Calculated properties

Crystal & Symmetry & Case & Theory & Remark & Result \\
\hline
Ir1 Na4 S4 & C2/m & - & DFT-PBEsol & not the ground state & density of states N(E) averaged over approximately E$_{F}$ ± 0.2 eV 0.589 states/eV per atom; spin polarization around the Fermi energy -32.54 %; G$_{H}$ 9.70 GPa; polycrystalline Young's modulus (Hill) 25.91 GPa; maximum site-projected spin moment 1.065 Bohr magnetons; isotropic Poisson ratio (VRH) 0.335 \\
As1 Ca1 Cu1 F1 & P4/nmm & - & BLYP & doubtful & density of states N(E) averaged over approximately E$_{F}$ ± 0.2 eV 0.393 states/eV per atom \\
Y2SiSe & R-3m & - & DFT-HSE06 & - & density of states N(E) averaged over approximately E$_{F}$ ± 0.2 eV 0.133 states/eV per atom; G$_{H}$ 45.91 GPa; polycrystalline Young's modulus (Hill) 112.6 GPa; c$_{11}$ 123.2 GPa; c$_{12}$ 37.40 GPa; c$_{13}$ 43.67 GPa \\
Ag4 Al1 Mg3 & I4/mmm & - & SG4 & - & density of states N(E) averaged over approximately E$_{F}$ ± 0.2 eV 0.224 states/eV per atom \\
Te1 Ti7 & Fm$\bar{3}$m & P = 9 GPa & DFT-PBEsol & - & density of states N(E) averaged over approximately E$_{F}$ ± 0.2 eV 1.233 states/eV per atom \\
A15 Nb$_{3}$Sb & - & - & DFT-PBEsol & - & density of states N(E) averaged over approximately E$_{F}$ ± 0.2 eV 0.577 states/eV per atom \\
C1 Ga1 Ti3 & Pm$\bar{3}$m & under biaxial strain of +1.5% in the (001) plane & DFT-r2SCAN & - & density of states N(E) averaged over approximately E$_{F}$ ± 0.2 eV 0.608 states/eV per atom; E$_{strain}$ 7.513 meV atom⁻¹; average in-plane stress (tensile positive) 5.428 GPa \\
Rh3 Ti5 & Im$\bar{3}$m & - & LDA+SOC & - & density of states N(E) averaged over approximately E$_{F}$ ± 0.2 eV 1.152 states/eV per atom \\
Al1 Co4 Ta3 & P4/mmm & - & SCAN & - & density of states N(E) averaged over approximately E$_{F}$ ± 0.2 eV 0.548 states/eV per atom \\
Sb2O2Se & Immm & at 0.5 GPa & optB88-vdW & - & density of states N(E) averaged over approximately E$_{F}$ ± 0.2 eV 0.063 states/eV per atom \\
Cu1 Ni1 Ti4 & P4/mmm & P = 8 GPa & DFT-HSE06 & - & density of states N(E) averaged over approximately E$_{F}$ ± 0.2 eV 0.448 states/eV per atom \\
Ag1 Hf1 Zn2 & Fm$\bar{3}$m & with the lattice vectors of LaAgZn$_{2}$ & DFT-r2SCAN & - & density of states N(E) averaged over approximately E$_{F}$ ± 0.2 eV 0.494 states/eV per atom; ⟨v$_{F}$⟩ 5.561 10⁵ m/s; G$_{H}$ 11.12 GPa; polycrystalline Young's modulus (Hill) 29.38 GPa; c$_{11}$ 35.44 GPa; c$_{12}$ 23.40 GPa \\
Al1 C2 Hf3 Ta2 & P3m1 & - & DFT-PBEsol & - & density of states N(E) averaged over approximately E$_{F}$ ± 0.2 eV 0.581 states/eV per atom \\
CoPtGe8 & C222 & - & DFT-PBEsol & - & density of states N(E) averaged over approximately E$_{F}$ ± 0.2 eV 0.386 states/eV per atom \\
Ag2 Ca1 O4 Sn1 & P2/m & - & DFT-PBEsol & - & density of states N(E) averaged over approximately E$_{F}$ ± 0.2 eV 0.312 states/eV per atom \\
hafnium indium carbide MAX phase & - & uniaxial strain ∥ [1$\bar{1}$00]: -1% & DFT-PBEsol & - & density of states N(E) averaged over approximately E$_{F}$ ± 0.2 eV 0.246 states/eV per atom; E$_{strain}$ 1.491 meV atom⁻¹; uniaxial stress σ (positive in tension) -2.724 GPa \\
Al1 As2 In4 N3 & Cm & uniaxial strain ∥ [010]: +1% & DFT-HSE06 & - & density of states N(E) averaged over approximately E$_{F}$ ± 0.2 eV 0.041 states/eV per atom; E$_{strain}$ 0.611 meV atom⁻¹; uniaxial stress σ (positive in tension) 1.161 GPa \\
Bi2 In7 & P$\bar{3}$1m & - & SCAN & doubtful & density of states N(E) averaged over approximately E$_{F}$ ± 0.2 eV 0.471 states/eV per atom \\
Cu2 Ga1 Ge3 Sr2 & Amm2 & - & DFT-PBEsol & - & density of states N(E) averaged over approximately E$_{F}$ ± 0.2 eV 0.401 states/eV per atom; G$_{H}$ 39.38 GPa; polycrystalline Young's modulus (Hill) 98.93 GPa; isotropic Poisson ratio (VRH) 0.256; v$_{L}$ (polycrystal) 4.451 km/s; polycrystalline transverse sound velocity 2.549 km/s \\
C3 Hf2 Ru2 & C2/m & uniaxial strain ∥ [001]: +2.25% & rMS-RPBEl & - & density of states N(E) averaged over approximately E$_{F}$ ± 0.2 eV 0.506 states/eV per atom \\
Ge3 Pb1 & P$\bar{4}$m2 & under biaxial strain of +1% in the (110) plane & MS2 & - & density of states N(E) averaged over approximately E$_{F}$ ± 0.2 eV 0.090 states/eV per atom; E$_{strain}$ 1.424 meV atom⁻¹; average in-plane stress (tensile positive) 0.838 GPa \\
Co4 Fe1 In5 & P4/mmm & - & r²SCAN+rVV10 & - & density of states N(E) averaged over approximately E$_{F}$ ± 0.2 eV 0.574 states/eV per atom; spin polarization around the Fermi energy -38.84 %; maximum site-projected spin moment 2.887 Bohr magnetons \\
CrNi5C2N2 & Cm & at 3 GPa & DFT-r2SCAN & - & density of states N(E) averaged over approximately E$_{F}$ ± 0.2 eV 0.543 states/eV per atom \\
Mn1 O4 Ti1 V1 & Cm & - & N12 & not the ground state & density of states N(E) averaged over approximately E$_{F}$ ± 0.2 eV 0.681 states/eV per atom; spin polarization around the Fermi energy 46.89 %; maximum site-projected spin moment 4.091 Bohr magnetons \\